Simulation summary

DFT-r2SCAN run on Ge grain-boundary diffusion in fcc Au along the Σ5 (310)[001] symmetric tilt boundary (remark: this method missed its lab check; may depend on the cell's width) finished: E_m^[001] (Ge interstitial/interstitialcy) = 0.37 eV, E_m^[1-30] (Ge interstitial/interstitialcy) = 0.60 eV